Formula; Case; Functional; Remark; Activation energy Ea (reference: reactants adsorbed separately) [eV]
reaction MoCp(CO)2(NO)* + H* → Mo(CO)2(NO)* + CpH* on Mo(321) precovered with 10.8 H per nm²; in-plane cell area 1.67 nm²; rev-vdW-DF2; "this method missed its lab check on clean surfaces' barriers; an adsorbed state may be short-lived; the layer rearranges into a higher form than its reference, and a lower one may exist; only an estimate, as no saddle converged; further bonds break past the saddle"; 2.75